{"compound": "MnTaS4", "space_group": "P2/m", "method": "r²SCAN + SOC", "local orbital moment on Ta with [0.53 0 1] as the spin quantisation axis [μ_B]": -0.018, "local orbital moment on Ta with [1 0 −0.57] as the spin quantisation axis [μ_B]": -0.022}
{"compound": "ScMnRu2", "space_group": "P4/mmm", "method": "r²SCAN + SOC", "scandium orbital moment m_orb for S ∥ c [μ_B]": 0.003, "ruthenium orbital moment m_orb for S ∥ c [μ_B]": 0.052, "orbital contribution to the Sc magnetic moment with spins oriented along the a axis [μ_B]": 0.003, "orbital contribution to the Mn magnetic moment with spins oriented along the a axis [μ_B]": 0.026, "orbital contribution to the Ru magnetic moment with spins oriented along the a axis [μ_B]": 0.040}
{"compound": "potassium yttrium chromium selenide K₃Y₂CrSe₆", "space_group": "C2/m", "method": "r²SCAN + SOC", "Cr orbital moment for magnetization along [102] [μ_B]": 0.003, "μ_orb of Cr (spins ∥ b) [μ_B]": 0.002}
{"compound": "SrFeRhSi2", "space_group": "I-4m2", "method": "r²SCAN + SOC", "μ_orb of Rh (spins ∥ b) [μ_B]": 0.001, "local orbital moment on Fe with [1 0 −0.04] as the spin quantisation axis [μ_B]": 0.062, "local orbital moment on Rh with [1 0 −0.04] as the spin quantisation axis [μ_B]": -0.002}